We ran r²SCAN on Mg<sub>3</sub>InGa<sub>2</sub> (P4/mmm, no. 123) and found that its worst-axis ρ<sub>0λ</sub> is 8.81 ×10⁻¹⁶ Ω m². When Zr<sub>2</sub>AlAs (Amm2, no. 38) is calculated with r²SCAN, the worst-axis ρ<sub>0λ</sub> is 29.7 ×10⁻¹⁶ Ω m². We ran r²SCAN on CuAg<sub>4</sub> (C2/m, no. 12) and found that its worst-axis ρ<sub>0λ</sub> is 9.95 ×10⁻¹⁶ Ω m². We ran r²SCAN on ThRhGa (P-62m, no. 189) and found that its worst-axis ρ<sub>0λ</sub> is 21.3 ×10⁻¹⁶ Ω m². We ran r²SCAN on Sc3HfAu4 (R-3m) and found that its worst-axis ρ<sub>0λ</sub> is 12.0 ×10⁻¹⁶ Ω m². When Mg2NbIr3 (Cmmm) is calculated with r²SCAN, the worst-axis ρ<sub>0λ</sub> is 107 ×10⁻¹⁶ Ω m². When Sc<sub>2</sub>Nb<sub>3</sub>Si<sub>4</sub> (Pnma, no. 62) is calculated with r²SCAN, the worst-axis ρ<sub>0λ</sub> is 57.5 ×10⁻¹⁶ Ω m². When BaLaZn<sub>2</sub>Ge<sub>2</sub> (P-3m1, no. 164) is calculated with r²SCAN, the worst-axis ρ<sub>0λ</sub> is 120 ×10⁻¹⁶ Ω m². When MnNi<sub>9</sub>Cu<sub>2</sub> (P4/mmm, no. 123) is calculated with r²SCAN, the worst-axis ρ<sub>0λ</sub> is 9.48 ×10⁻¹⁶ Ω m² and the charge-current spin polarization P<sub>j</sub> is 53 %. When Ti<sub>4</sub>Mo<sub>2</sub>Au<sub>3</sub>C<sub>3</sub> (C2/c, no. 15) is calculated with r²SCAN, the worst-axis ρ<sub>0λ</sub> is 54.0 ×10⁻¹⁶ Ω m². When Sr<sub>2</sub>AmRuO<sub>6</sub> (P2<sub>1</sub>/c, no. 14) is calculated with r²SCAN, the worst-axis ρ<sub>0λ</sub> is 994 ×10⁻¹⁶ Ω m² and the charge-current spin polarization P<sub>j</sub> is 100 %. We ran r²SCAN on Sc3Zr2Fe2 (C2/m) and found that its worst-axis ρ<sub>0λ</sub> is 39.4 ×10⁻¹⁶ Ω m². When HfTi<sub>2</sub> (P6/mmm, no. 191) is calculated with r²SCAN, the worst-axis ρ<sub>0λ</sub> is 24.0 ×10⁻¹⁶ Ω m². We ran r²SCAN on V<sub>2</sub>FePt<sub>9</sub> (P4/mmm, no. 123) and found that its worst-axis ρ<sub>0λ</sub> is 38.1 ×10⁻¹⁶ Ω m². We ran r²SCAN on Nb<sub>14</sub>FeIr (P4/mmm, no. 123) and found that its worst-axis ρ<sub>0λ</sub> is 8.37 ×10⁻¹⁶ Ω m² and its charge-current spin polarization P<sub>j</sub> is -14 %. When Sr<sub>2</sub>AgGe (P2<sub>1</sub>/m, no. 11) is calculated with r²SCAN, the worst-axis ρ<sub>0λ</sub> is 66.9 ×10⁻¹⁶ Ω m².